Fm-3m Rh(110) on P63/mmc BN(0001) by r²SCAN+rVV10 => shortest distance across 2.29 Å, interface dipole 0.949 eV
TbMg(100) (Pm3̄m) deposited on RuO₂(100) (P4₂/mnm), coincidence cell 4 by r²SCAN+rVV10 => work of separation 7.87 J/m², shortest distance across 1.91 Å, contact potential -2.89 eV